DFT results

| Formula | Symmetry | Case | Theory | Remark | Result |
|---|---|---|---|---|---|
| one Cl atom replacing one O atom in amorphous In-Ga-Zn oxide (In:Ga:Zn atomic ratio 1:4:1) | - | O site with d(O–Ga) = 1.91 Å, d(O–Zn) = 1.92 Å, d(O–In) = 2.44 Å in the defect-free cell | HISS | a learned potential made the glass; not checked against measurements; one site in one model; includes a lasting rearrangement of the glass | transition level below conduction band (+1/-1) -0.83 eV |
| bare Mo(110) | - | N,N-dimethylaniline adsorbed, 1.12 nm² cell, gas at 10 Pa | transition-state theory on rev-vdW-DF2//r2SCAN+rVV10 | this method missed its lab check on desorption | log10 of the equilibrium fractional coverage by the intact molecule, ignoring reactions (250 °C) 0.0 |
| C interstitial at the asymmetric Σ75 (3 -4 0)/(2 -11 10) grain boundary in fcc Cu (misorientation 52.2°) | - | site ranked 3 of 70 by stability with a machine-learned interatomic potential (1 = most stable), 1.04 solute atoms/nm² | PBEsol + Landauer transport | the same calculation in r2SCAN missed its lab check on pure metals' clean boundaries; may depend on the cell's size; may not be converged | specific resistance added to the clean boundary's 0.077 fΩ m²; specific resistance 0.272 fΩ m²; mean electron reflection probability 24.1 %; Landauer conductance per area 0.8868 ×10¹⁵ S/m² |
| amorphous indium gallium zinc oxide with an atomic ratio of In:Ga:Zn = 1:3:2 | - | Zn atom (bonded to 4 O and 1 H; to 5 O without the defect; 2.07 Å from the defect) at an O vacancy holding one H (charge +1; as H on metal; the missing O was bonded to 1 Ga and 3 Zn; nearest metals Ga at 1.7 Å, Zn at 2.1 Å, Zn at 2.1 Å, Zn at 2.3 Å and Ga at 3.0 Å) | r²SCAN | such values missed their lab check; a learned potential made the glass; the sign means little, as η is near 1 | quadrupole coupling C_Q of ⁶⁷Zn 22.3 MHz; field-gradient asymmetry η 0.98 |
| oxygen vacancy in amorphous indium–gallium–zinc oxide (In:Ga:Zn atomic ratio 10:1:1) | - | - | r²SCAN | a learned potential made the glass; not checked against measurements; the RPA puts such levels lower in energy; some of its traps are shallow in r2SCAN, and may ionise in a larger cell | standard deviation over samples of the transition level (+2/0, between each charge's most stable site) 0.14 eV |
| SiIN(C(CH3)(NCH(CH3)2))(CH(CH3)2)* → iPr-amd* + SiI* on the Si-terminated NiSi2(111) surface | - | iPr-amd: N,N'-diisopropylacetamidinate | optB88-vdW//rev-vdW-DF2 | the same calculation in rev-vdW-DF2 missed its lab check; the surface itself rearranges; a lower path, on which other bonds change too, may exist | activation barrier from the adsorbed reactant 0.91 eV |
| SiMe3F adsorbed on Si(100)-(2×1), with one Cl on each dimer atom | - | coverage 0.85 per nm², intact | HSE06-D3//r2SCAN+rVV10 | not checked against measurements | adsorption energy (negative if bound) -0.31 eV |
| the aqueous cleavage of the B-O bond of B(OH)2-OB(OH)2 (a cluster model of B2O3) by HF | - | 3 further explicit waters, etchant at 1 mol/L, associative path | LC-ωPBE-D3(BJ)/SMD//B3LYP-D4 | this method missed its lab check; the change with temperature is unreliable | log10 of the Eyring rate per bond in s⁻¹ (80 °C, 1 mol/L of etchant) 3.6 |
| baddeleyite-type HfO2 | - | substitutional S on the O site, ground-state configuration in each charge state | r²SCAN | not checked against measurements | lowest principal value of the elastic dipole (positive if it expands the crystal) (charge 0) -3.2 eV; middle principal value of the elastic dipole (positive if it expands the crystal) (charge 0) 7.6 eV; highest principal value of the elastic dipole (positive if it expands the crystal) (charge 0) 22.7 eV |
| non-crystalline Si3N4 with 4.3 surface NH2 and 4.3 surface NH per square nanometer | - | reaction [C11H19O2]* + Mo(CO)6 → [C11H19O2]Mo(CO)5* + CO at a full inhibitor layer of 2,2,6,6-tetramethyl-3,5-heptanedione (enol) (bound by Hthd + NH2* → C11H19O2* + NH3; 1.7 per nm²), less one molecule per cell,, 1.16 nm² supercell, gas pressure 10 Pa | transition-state theory on optB88-vdW//r2SCAN+rVV10 | not checked against measurements; its edge-sharing tetrahedra may be unusually reactive; one patch of a glass that a learned potential made; the reference layer relaxed to a lower form; the slab has a lower form; with estimated vibrations | log10 of the net rate per site in s⁻¹, ignoring competing reactions (150 °C) -10.2; log10 of the net rate per site in s⁻¹, ignoring competing reactions (250 °C) -8.3; log10 of the net rate per site in s⁻¹, ignoring competing reactions (350 °C) -7.0 |
| reactant complex of the gas-phase ligand exchange Ru(EtCp)2 + AlH3 → RuH(EtCp) + AlH2(EtCp) | - | multiplicity: singlet | ωB97X-D3(BJ) | - | Al-C distance (bond that the reaction forms) 2.37 Å; Al-C Mayer bond order (bond that the reaction forms) 0.34 |
| ScAl7N8 | Cm | interstitial Zn, an ordered alloy | r2SCAN with HSE06 band edges | a lower state may be missing; the host's gap may be too narrow | transition level above valence band (+2/0) 3.75 eV; transition level below conduction band (+2/0) 1.60 eV |
| a-SiO2 slab with 4.1 surface OH per nm² | - | bis(ethylcyclopentadienyl)ruthenium adsorbed on a full inhibitor layer of methanesulfonic acid (bound by MeSO3H + OH* → CH3SO3* + H2O; 3.4 per nm²), 1.45 nm² surface unit cell | r2SCAN+rVV10 | one patch of a glass that a learned potential made; the slab has a lower form | shortest distance from the molecule's Ru to an inhibitor's H 3.11 Å; height of the precursor's Ru above the undisturbed layer's top heavy atom 1.3 Å; net Bader charge of the adsorbed molecule 0.03 e |
| zinc-blende BP | F-43m, no. 216 | Ta interstitial defect | HSE | a lower state may be missing; spin-orbit coupling matters here, and is left out; less sure for a partly filled d or f shell; a charge may not be stable; this method missed its lab check | transition level above valence band (+2/+1) 0.13 eV; transition level below conduction band (+2/+1) 1.83 eV |
| the first transition state in the aqueous oxidation of the Si-H bond of Si(OH)2F-H by H2O2 | - | 3 further explicit waters, etchant at 1 mol/L, multistep oxidation; at this point: Si-O forms and 2 H transfers | ωB97M-V/SMD//B3LYP-D4 | - | Si-H Wiberg bond order (bond to the leaving group) 0.81; intrinsic atomic orbital charge on the central Si 1.68 e; intrinsic atomic orbital charge on the leaving H -0.26 e; Si-O Wiberg bond order (forming bond) 0.47 |
| isolated Kr⁰–Cd⁰ atom pair | - | lowest-lying state found, rV(r)/(Z_1Z_2) in atomic units | scalar-relativistic r2SCAN | not checked against measurements | screening function (3.5 Å apart) 5.65e-06 |